Calculated properties

| Formula | Space group | Case | Method | Remark | Result |
|---|---|---|---|---|---|
| SnGa₃Cu₄La₂ | P4̄m2 | neutral Cu antisite on the Ga site (Cu(Ga)) (4-fold site), cell size N_atoms = 30 | DFT-HSE06 | - | DOS within ~0.4 eV of EF 0.434 states/eV per atom |
| AgAuCaSr | F4̄3m | - | DFT-PBEsol | - | mean atomic volume 25.4 Å^3/atom |
| NiHf₂Si₂ | P4/mbm | neutral Ni antisite on the Si site (Ni(Si)), 30-atom supercell, referenced to the pure elements | DFT-HSE06 | doubtful: it includes the strain energy of another functional's geometry | formation energy 0.86 eV |
| (010)-oriented CoAsS surface | Pmn2₁ | t_film = 9.1 Å | DFT-r2SCAN | - | WF 4.65 eV |
| (010)-oriented Fe₅Si surface | Cmmm | t_film = 17.7 Å | DFT-PBEsol | - | magnetic moment per atom 1.49 μ_B/atom |
| ordered InCl₀.₆I₀.₄ | C2/m | - | GW (G0W0@PBEsol) | - | calculated Eg 2.08 eV |
| BaCuBiTe3 | P21/m | (010) surface, 8.8 Å film | HLE16 | - | ionization energy 5.66 eV |
| NbSe2 | P63/mmc | Bi substituting for Se (site 2 of 2), 1 in 32 | HISS | doubtful: the cells may differ in a second way, such as a distortion that only some of them made, so their differences needn't come from the stated change | DOS within ~0.4 eV of EF 0.448 states/eV per atom |